HSE06 predicts that CoNiPtSi3 [Pm] (remark: doubtful: it includes the strain energy of another functional's geometry) has an energy of mixing from CoNi2Si3 and CoPt2Si3 in the P21/m structure of 6.726 meV/atom.

r2SCAN predicts that substitutional Zn on the In site (Zn_In) in AuIn2Ni2 [P4/mbm, No. 127] (substitution level 1/12) has a density of states within about 0.4 eV of the Fermi level of 0.510 states/eV per atom.

r2SCAN+rVV10 predicts that PtAgCuAl9 [P4mm] has a density of states within about 0.4 eV of the Fermi level of 0.282 states/eV per atom.

PBEsol predicts that ordered PbSe0.25Te0.75 [P-1, No. 2] (remark: doubtful) has an electron effective mass of 0.12 m_e.

r2SCAN-L gives Al4IrNiRu4 [P4mm, No. 99] (remark: doubtful: it includes the strain energy of another functional's geometry) a formation energy of -0.50 eV/atom.

r2SCAN predicts that substitutional As on the C site (As_C) (site 2 of 7) in C7GeSi6Sn2 [Cm, No. 8] (substitution level 1/14) has a lattice constant a of 22.80 Å, a lattice constant b of 3.308 Å, a lattice constant c of 5.878 Å, a mean distance from the doped site to its 4 nearest neighbours of 2.359 Å and a change in volume per atom of 4.712 %.

PET-OMat-S (machine-learned potential) predicts that BaGaPd2 [R-3m, No. 166] has a formation energy of -0.68 eV/atom.

r2SCAN gives AsNa3S4 [Pmn2_1, No. 31] a volume of 26.9 Å³/atom.

LDA predicts that a neutral Ba vacancy (V_Ba) in Ba2NbO6Ti [Fm-3m, No. 225] (40-site supercell) has a density of states within about 0.4 eV of the Fermi level of 0.170 states/eV per atom.

r2SCAN gives substitutional Sn (Sn_Au) in body-centered cubic Au (substitution level 1/54) a substitution energy of 0.17 eV.

LDA predicts that AlIr2Zn [Fm-3m, No. 225] has a density of states within about 0.2 eV of the Fermi level of 0.266 states/eV per atom and a mean Fermi velocity of 9.180 10⁵ m/s.

HSE06 predicts that the (11-20) surface plane of CuSiY [P6_3/mmc, No. 194] (10.2-Å-thick slab) has a density of states within about 0.2 eV of the Fermi level of 0.267 states/eV per atom.